Simulation summary

SCAN gives RhAgPtAl5 in P3m1 (remark: doubtful: it includes the strain energy of another functional's geometry) a ΔE_f of -0.7 eV atom⁻¹.
PBEsol gives tetragonal Cs3AlF6 in I4/mmm a ΔE_f of -3.1 eV atom⁻¹.
r²SCAN gives monoclinic Y6SiGe5 in C2 a ΔE_f of -1.0 eV atom⁻¹.
PBEsol predicts that orthorhombic AgTlS2 in Amm2 has a ΔE_f of -0.1 eV atom⁻¹.
PBEsol predicts that rhombohedral InAl6P6Sb in R3m has a ΔE_f of -0.4 eV atom⁻¹.
PET-OMat-S (machine-learned potential) predicts that monoclinic Co2AgPd in P21/m has a ΔE_f of 0.1 eV atom⁻¹.
PBEsol gives monoclinic Mg2Hg2S3Se in C2/m (remark: doubtful) a ΔE_f of -0.7 eV atom⁻¹.
PET-MAD-S 1.6 (machine-learned potential) predicts that trigonal Sr4Ag4AsPBi2 in P3m1 has a ΔE_f of -0.8 eV atom⁻¹.
HSE06 predicts that cubic La2AgHg in Fm-3m has a ΔE_f of -0.4 eV atom⁻¹.
r²SCAN predicts that NiCu5 in P2/m (remark: doubtful: it includes the strain energy of another functional's geometry) has a ΔE_f of 0.0 eV atom⁻¹.
PBEsol gives orthorhombic WCo in Pmma a ΔE_f of 0.0 eV atom⁻¹.
HSE06 predicts that orthorhombic Ge3Sn5 in Fmm2 (remark: doubtful: it includes the strain energy of another functional's geometry) has a ΔE_f of 0.1 eV atom⁻¹.
r²SCAN predicts that In3Ga2As2Sb3 in R3m has a ΔE_f of -0.2 eV atom⁻¹.
SevenNet-0 (machine-learned potential) gives Li2SnGeSe4 in Cm (remark: doubtful: it relaxed to a cell whose proportions differ from the given one's by over 8%) a ΔE_f of -0.7 eV atom⁻¹.
LDA predicts that rhombohedral V5Al2C3 in R-3m (remark: doubtful: it includes the strain energy of another functional's geometry) has a ΔE_f of -0.6 eV atom⁻¹.
vdW-DF-cx gives tetragonal FeRh2Ga3 in P4/mmm (remark: doubtful: it includes the strain energy of another functional's geometry) a ΔE_f of -0.5 eV atom⁻¹.